Simulation summary

Task: estimate the HSE06 on r2SCAN geometries result for (01-11) cleavage of silicon(IV) oxide (P3121, No. 152) (α-quartz structure, with a stepped cut in a cell of 7.31 × 9.83 Å at 110°) (remark: not checked against measurements; the slab may have begun to change phase, so it may depend on the thickness; the clean faces are a reconstruction, which may need heat to form; may depend on the slab's thickness; the indices depend on the axes' setting, which may be turned 180° about c from the usual one).
Answer: relaxed work of separation (both faces together, for the lowest structure found in r2SCAN) 2.20 J/m²

Q: What does r2SCAN+rVV10 give for a C atom (in C2H6N; bonded to 3 H and N; one of 2 alike) of the adsorbed product of the step Zr(NMe2)4 → Zr(NMe2)3* + NMe2* on HfO2(-111) (monoclinic, clean surface) (coverage 0.76 per nm²) (remark: the product may have lower forms)?
A: The shortest bond length C-H is 1.09 Å, the longest bond length C-H is 1.10 Å, the bond length C-N is 1.45 Å and the height above the adsorbate-free surface's top heavy atom is 2.1 Å.